Calculated properties

* P at a Ru site of the [1-10] Σ9 (221) symmetric tilt grain boundary in RuAl with the CsCl structure, one solute per 0.80 nm² of boundary area: RPBE (remark: not checked against measurements) segregation energy at the most stable site, relative to a substitutional site in bulk RuAl (negative = favorable segregation) -1.73 eV
* vacancy-compensated Zn-doped ZrO2 in the antipolar Pbca structure, 3.12% Zn on cation sites, 1.56% V_O on O sites, in-plane cell vectors of the polar phase's (111) plane scaled by +2% biaxial strain, own orientation of lowest energy, one special quasi-random Zr31ZnO63 cell: r2SCAN (remark: not checked against measurements) theoretical band-gap energy (counting any defect levels) 3.95 eV
* hydroxylated Al2O3(0001) of the α phase, with 15.3 bridging OH groups per nm², reaction O-H* + AlHMe2 → O-AlMe2* + H2 (first ligand exchange), cell area 1.37 nm²: r²SCAN+rVV10 zero-point correction to the adsorption energy of the unreacted molecule 0.08 eV
* wurtzite GaN [P63mc], In on Ga's site next to interstitial F, charge 0, spin 1/2, about C1 symmetry: HSE06 (remark: this charge is never the stable one) N↑ − N↓ summed over all F atoms 0.07 electrons, N↑ − N↓ summed over all Ga atoms -0.01 electrons, N↑ − N↓ summed over all In atoms 0.00 electrons, N↑ − N↓ summed over all N atoms 0.94 electrons
* O vacancy in amorphous In–Hf–O with a cation ratio In:Hf of 5:1, site-averaged: r2SCAN (remark: a learned potential made the glass; not checked against measurements; the RPA puts such levels lower in energy; leaves out sites that trap nothing, so probably too deep for the whole film; some of its traps are shallow in r2SCAN, and may ionise in a larger cell) Ec − ε(0/2+) -0.59 eV, E_CBM − ε(+2/0), with any energy-lowering hop made in each charge state -0.74 eV, +2/0 thermodynamic charge-state transition level below the conduction band minimum, one site for both charges -0.22 eV
* diamond(100)-(2×1), with one H on each dimer atom, after replacing 11.9 H per nm² by F, 1.01 nm² supercell: RPBE//r²SCAN+rVV10 (remark: r2SCAN+rVV10 missed its lab check on level shifts) shift of the vacuum level from the unmodified surface, relative to the potential deep in the slab 3.16 eV
* non-crystalline In-Zn oxide of metal composition In:Zn = 1:2, 20 O atoms (those within 4 Å of the defect) at an O vacancy with one H 4.2 Å away (charge -1; as H on metal; the missing O was bonded to 2 In and 2 Zn; the metals nearest to the vacant site are In at 1.6 Å, Zn at 2.0 Å, Zn at 2.5 Å, In at 3.1 Å and Zn at 3.3 Å): r2SCAN (remark: not checked against measurements; a learned potential made the glass; it may ionize in a larger cell; metals trap two of the electrons, and in HSE06 such forms are almost never as stable as charge +1; without the cell's charged background, about 0.2 eV higher per unit of positive charge) average defect-induced change in the initial-state O 1s binding energy of the same atoms -0.05 eV
* an extra Sb atom in amorphous Pd80Si20, relaxed from the largest voids, mean over sites: r2SCAN (remark: not checked against measurements; a learned potential made the glass) heat of solution relative to bulk Sb -0.24 eV, transition-state solution energy for the easiest hop, relative to bulk antimony 0.64 eV